orthorhombic W5MoAlNi (No. 25) / hybrid DFT (HSE06) / volume per atom: 14.8 A^3/atom
orthorhombic ZrSnSe4 (No. 44), ultrathin sheet, 2 layers / DFT (LDA) / DOS within ~0.2 eV of EF: 0.237 states/eV per atom
hexagonal Ti6CoSe2 (No. 189), (10-10) slab, 17.8 Å film / DFT (r2SCAN) / E_surf: 1.31 J m-2
monoclinic KH3Cu2P2O8F2 (No. 12), neutral missing H atom (2-fold site), 36-atom cell, from the pure elements / r2SCAN+D3(BJ)-ATM / formation enthalpy: 2.41 eV
monoclinic SnSbTe3 (No. 11) / MACE-MPA-0 (machine-learned potential) (remark: doubtful: it includes the strain energy of another functional's geometry) / ΔEf: -0.20 eV per atom
trigonal Sc5Sb3S (No. 162) / DFT-PBEsol / DOS within ~0.4 eV of EF: 0.702 states/eV per atom
tetragonal ScMnPt2 (No. 139), (100) slab, 4.1 Å film / DFT-PBEsol / E_vac − EF: 4.13 eV
Ba3Pt4Zn7 (P-1), neutral Zn interstitial, 28-atom cell / r2SCAN+D3(BJ) / DOS within ~0.4 eV of EF: 0.406 states/eV per atom
double perovskite Cs2AgAuCl6 (No. 139), (100) slab, 10.8 Å film / DFT (LDA) (remark: doubtful: it includes the strain energy of another functional's geometry) / E_surf: 0.26 J m-2
orthorhombic HfV3O8 (No. 47), substitutional In on the vanadium site (site 1 of 3), 1 in 9 / optPBE-vdW (remark: doubtful: it includes the strain energy of another functional's geometry) / ΔE_sub: 2.63 eV
hexagonal BaSi2 (barium disilicide) (No. 191), substitutional Cr on the Si site, 1 in 24 / DFT-PBEsol (remark: doubtful) / ΔE_sub: 1.02 eV
monoclinic Sr3Pt7Zn2 (No. 12), substitutional In on the Zn site, 1 in 6 / AM05 (remark: doubtful: it includes the strain energy of another functional's geometry) / ΔE_sub: 0.43 eV
trigonal NiCu2 (No. 164), (10-10) slab, 10.8 Å film / DFT (LDA) / E_vac − EF: 5.07 eV
monoclinic Sc5InN6 (No. 10), substitutional Al on the Sc site (site 3 of 3), 1 in 10 / DFT (LDA) (remark: doubtful: it includes the strain energy of another functional's geometry) / ΔE_sub: 2.22 eV
orthorhombic Al4Sb3P (No. 74) / DFT (LDA) (remark: doubtful: it includes the strain energy of another functional's geometry) / ΔEf: -0.16 eV per atom
rhombohedral Bi2Sb2Te3 (No. 166), neutral missing Sb atom, 28-atom cell, from the pure elements / MS0 (remark: doubtful: it includes the strain energy of another functional's geometry) / formation enthalpy: 1.07 eV
Ag (Fm-3m), Ge substituting for Ag, 1 in 27 / DFT (r2SCAN) / lattice parameter along the a axis: 4.106 Å / average distance from the impurity site to the 12 nearest atoms: 2.905 Å / relative change in mean atomic volume: 0.203 %
chalcopyrite copper aluminum disulfide, substitutional Pd on the Al site, 1 in 8 / DFT-PBEsol (remark: doubtful: the moment doesn't fit the electron count, so bands are partly filled on this k-mesh) / net spin magnetic moment per cell: 1.536 μB / max. atomic spin moment ms: 0.386 μB
tetragonal ScTaGa (No. 129), (100) slab, 9.7 Å film / PBEsol+SOC / E_surf: 2.08 J m-2
monoclinic CsKAgSb (No. 11), neutral native Sb interstitial, 32-atom cell / DFT (r2SCAN) / net spin magnetic moment per cell: 1 μB / max. atomic spin moment ms: 0.202 μB
cubic V2W (No. 227), substitutional Mn on the vanadium site, 1 in 16 / r2SCAN+rVV10 / DOS within ~0.4 eV of EF: 0.736 states/eV per atom
GdPdSb (P63mc), (10-10) surface, 15.8 Å film / hybrid DFT (HSE06) (remark: doubtful: it includes the strain energy of another functional's geometry) / E_surf: 1.24 J m-2
hexagonal IrB (iridium monoboride) (No. 187), substitutional Cl on the B site, 1 in 18 / TM (remark: doubtful: it includes the strain energy of another functional's geometry) / ΔE_sub: 4.41 eV
ZrCoSi3 (Cmmm), (100) surface, 7.6 Å film / DFT (r2SCAN) / DOS within ~0.2 eV of EF: 0.617 states/eV per atom
Nb3B4 (C2/m), Hf substituting for Nb (7-fold site), 1 in 15 / vdW-DF2 / DOS within ~0.4 eV of EF: 0.295 states/eV per atom
huanzalaite (magnesium tungstate), substitutional Cu on the Mg site, 25% Cu / PBEsol+U / net spin magnetic moment per cell: 1 μB / max. atomic spin moment ms: 0.712 μB
trigonal AgCuAl3 (No. 164) / BEEF-vdW / DOS within ~0.4 eV of EF: 0.295 states/eV per atom
Ca3La2 (R-3m), (11-20) surface, 3.7 Å film / DFT-PBEsol / E_surf: 0.74 J m-2
Rb3HCl2, thin (11-20)-oriented layer, about 9 Å thick ({110} on the underlying cubic axes) / DFT-PBEsol / theoretical smallest valence-to-conduction band gap at the same k-point: 2.760 eV
Ge3Si7C2 (P3m1) / BLYP / DOS within ~0.4 eV of EF: 0.086 states/eV per atom
tetragonal Pd12Au3Bi (No. 123), neutral missing Au atom (site 1 of 2), 32-atom cell / DFT-PBEsol / DOS within ~0.4 eV of EF: 1.073 states/eV per atom
orthorhombic TaTi3C4 (No. 65), neutral missing Ti atom (site 1 of 2), 32-atom cell, from the pure elements / DFT-PBEsol (remark: doubtful: the cell's symmetry or starting geometry may have kept it from a lower structure) / formation enthalpy: 8.28 eV